DFT results

La occupying one Zr lattice site in an orthorhombic-phase Hf$_{0.5}$Zr$_{0.5}$O$_{2}$ stack with TiN(111) top and bottom electrodes and excess O at an areal density of 5.6 nm⁻², 2.9 Å from the electrode's outer plane at interface 2, at a site bonded to 6 O, 6.3×10¹³ per cm² by GGA-PBEsol (remark: one site in one model; the oxide holds a little charge at the Fermi level; only its sign was checked against measurements) → ΔΦ$_{e}$, positive for increasing effective work function 0.12 eV
TiN(001)/m-ZrO$_{2}$(010)/TiN(001) stack with 5.5 excess O nm⁻² and an interstitial F, separation of 2.1 Å from the electrode's top atomic plane facing interface 1, areal concentration 9.2×10¹³ cm⁻² by HSE (remark: one site in one model; includes a wider rearrangement of the stack; only its sign was checked against measurements) → ΔΦ$_{e}$, positive for increasing effective work function 0.02 eV
O vacancy in a stack of orthorhombic Hf0.5Zr0.5O2 between W(001) electrodes, 1.9 angstrom from the electrode's outer atomic plane at interface no. 2, bonding partners 1 W and 2 Zr, 7.5×10¹³ per square centimetre by HSE (remark: one site in one model; only its sign was checked against measurements) → ΔΦ$_{e}$, positive for increasing effective work function -0.08 eV
interstitial O in a stack of monoclinic HfO2(010) between Mo(110) electrodes with 5.6 more O per nm², 9.4×10¹³ defects/cm² in monoclinic HfO$_{2}$, 3.8 Å from the electrode's outermost atomic layer at interface 1 by LAK (remark: one site in one model; the defect moves or rebonds away from this site; only its sign was checked against measurements) → ΔΦ$_{e}$, positive for increasing effective work function 0.03 eV
N on O's site in a stack of monoclinic HfO2(010) between TiN(001) electrodes with 7.5 more O per nm², 1.5 Å from the electrode's outer plane at interface 1, at a site bonded to 1 Hf + 1 Ti, 9.4×10¹³ per cm² by HSE (remark: one site in one model; includes a wider rearrangement of the stack; only its sign was checked against measurements) → ΔΦ$_{e}$, positive for increasing effective work function 0.03 eV
an N vacancy in a stack of amorphous HfO2 between TaN(001) electrodes with 4.8 more O per nm², 4.4 Å inside the electrode from interface 1, at a site bonded to 6 Ta, 8.0×10¹³ per cm² by HSE (remark: one site in one model; only its sign was checked against measurements) → ΔΦ$_{e}$, positive for increasing effective work function -0.02 eV
substitutional F at the O site in an amorphous SiO$_{2}$ stack between Ru(0001) electrodes with 1.1 extra O/nm², 2.4 angstrom from the electrode's outer atomic plane at interface no. 1, bonding partners 1 Ru and 1 Si, 10.5×10¹³ per square centimetre by GGA-PBEsol (remark: one site in one model; only its sign was checked against measurements) → ΔΦ$_{e}$, positive for increasing effective work function -0.41 eV
O_i in a TaN(001)/a-SiO$_{2}$/TaN(001) stack with 4.0 extra O atoms/nm², separation of 2.1 Å from the electrode's top atomic plane facing interface 2, areal concentration 8.0×10¹³ cm⁻² by LAK (remark: one site in one model; only its sign was checked against measurements) → ΔΦ$_{e}$, positive for increasing effective work function 0.22 eV
an N vacancy in a stack of amorphous HfO2 and amorphous SiO2 between TiN(001) electrodes with 1.7 more O per nm², 4.2 Å inside the electrode from interface 1 (with the amorphous HfO2), at a site bonded to 6 Ti, 8.6×10¹³ per cm² by GGA-PBEsol (remark: one site in one model; only its sign was checked against measurements) → ΔΦ$_{e}$, positive for increasing effective work function -0.01 eV
interstitial N in a stack of amorphous HfO2 between Ti3AlC(001) electrodes, in the electrode's outer plane at interface 1, 7.2×10¹³ per cm² by r²SCAN (remark: one site in one model; the oxide holds a little charge at the Fermi level; only its sign was checked against measurements) → ΔΦ$_{e}$, positive for increasing effective work function 0.03 eV
interstitial O in a stack of monoclinic HfO2(010) between W(110) electrodes with 5.6 more O per nm², separation of 1.5 Å from the electrode's top atomic plane facing interface 1, areal concentration 9.4×10¹³ cm⁻² by r²SCAN (remark: one site in one model; only its sign was checked against measurements) → ΔΦ$_{e}$, positive for increasing effective work function 0.03 eV
oxygen vacancy in a stack of a-Al$_{2}$O$_{3}$ between two TiN(001) electrodes, in the a-Al$_{2}$O$_{3}$ dielectric, 3.5 Å from the terminating plane of the electrode at interface 2, first shell of 3 Al, density per area 8.6×10¹³ cm⁻² by HSE (remark: one site in one model; another form of the defect shifts it differently; only its sign was checked against measurements) → ΔΦ$_{e}$, positive for increasing effective work function -0.08 eV
Ti on the Al site of an amorphous Al$_{2}$O$_{3}$ film stacked between Mo(110) electrodes, 2.6 Å from the electrode's outer plane at interface 1, at a site bonded to 4 O, 8.9×10¹³ per cm² by GGA-PBEsol (remark: one site in one model; another form of the defect shifts it differently; only its sign was checked against measurements) → ΔΦ$_{e}$, positive for increasing effective work function -0.11 eV
O interstitial in a stack of monoclinic HfO$_{2}$(010) between two Pt(111) electrodes, separation of 1.9 Å from the electrode's top atomic plane facing interface 2, areal concentration 9.4×10¹³ cm⁻² by GGA-PBEsol (remark: one site in one model; only its sign was checked against measurements) → ΔΦ$_{e}$, positive for increasing effective work function 0.18 eV
C replacing O in the TaC(001)/m-HfO$_{2}$(001)/TaC(001) MIM stack, 1.3 angstrom from the electrode's outer atomic plane at interface no. 1, bonding partners 2 Hf and 1 Ta, 7.5×10¹³ per square centimetre by r²SCAN (remark: one site in one model; the defect moves or rebonds away from this site; another form of the defect shifts it differently; only its sign was checked against measurements) → ΔΦ$_{e}$, positive for increasing effective work function 0.04 eV
oxygen vacancy defect in an amorphous Ta$_{2}$O$_{5}$ capacitor with top and bottom TiN(001) electrodes and 5.2 more oxygen atoms per nm², 1.9 angstrom from the electrode's outer atomic plane at interface no. 2, bonding partners 1 Ta and 1 Ti, 8.6×10¹³ per square centimetre by HSE (remark: one site in one model; only metastable here; only its sign was checked against measurements) → ΔΦ$_{e}$, positive for increasing effective work function -0.26 eV
Al_Si in the W(110)/a-SiO$_{2}$/W(110) stack with 1.8 excess O per nm², in the a-SiO$_{2}$ dielectric, 3.0 Å from the terminating plane of the electrode at interface 1, first shell of 4 O, density per area 8.8×10¹³ cm⁻² by GGA-PBEsol (remark: one site in one model; includes another atom's leaving its site; includes a wider rearrangement of the stack; another form of the defect shifts it differently; only its sign was checked against measurements) → ΔΦ$_{e}$, positive for increasing effective work function 0.35 eV
interstitial F in a stack of amorphous Al2O3 between TaN(001) electrodes with 4.8 more O per nm², 2.0 Å from the electrode's outer plane at interface 1, 8.0×10¹³ per cm² by r²SCAN (remark: one site in one model; another form of the defect shifts it differently; only its sign was checked against measurements) → ΔΦ$_{e}$, positive for increasing effective work function 0.12 eV
Ru vacancy in a stack of amorphous Al2O3 between Ru(0001) electrodes, site in the electrode's interface layer (interface 1), CN(O) = 1, CN(Ru) = 9, 10.5×10¹³ cm⁻² by LAK (remark: one site in one model; includes a wider rearrangement of the stack; only its sign was checked against measurements) → ΔΦ$_{e}$, positive for increasing effective work function -0.08 eV
F on O's site in a stack of amorphous Al2O3 between W(110) electrodes, 1.9 Å from the electrode's outer plane at interface 1, at a site bonded to 1 Al + 3 W, 8.8×10¹³ per cm² by GGA-PBEsol (remark: one site in one model; only its sign was checked against measurements) → ΔΦ$_{e}$, positive for increasing effective work function -0.12 eV
oxygen vacancy in Pt(111)/a-ZrO$_{2}$/Pt(111) stack, in the a-ZrO$_{2}$ dielectric, 3.9 Å from the terminating plane of the electrode at interface 1, first shell of 3 Zr, density per area 9.9×10¹³ cm⁻² by LAK (remark: one site in one model; includes another atom's leaving its site; includes a wider rearrangement of the stack; run without spin; only its sign was checked against measurements) → ΔΦ$_{e}$, positive for increasing effective work function -0.52 eV
interstitial F in a stack of amorphous SiO2 between Mo(110) electrodes with 1.8 more O per nm², 1.7 Å from the electrode's outer plane at interface 1, 8.9×10¹³ per cm² by HSE (remark: one site in one model; includes a wider rearrangement of the stack; only its sign was checked against measurements) → ΔΦ$_{e}$, positive for increasing effective work function 0.03 eV
Si on the Hf site of an amorphous HfO$_{2}$ film stacked between Ru(0001) electrodes, 3.0 angstrom from the electrode's outer atomic plane at interface no. 1, bonding partners 5 O and 3 Ru, 10.5×10¹³ per square centimetre by r²SCAN (remark: one site in one model; includes another atom's leaving its site; includes a wider rearrangement of the stack; only its sign was checked against measurements) → ΔΦ$_{e}$, positive for increasing effective work function -0.70 eV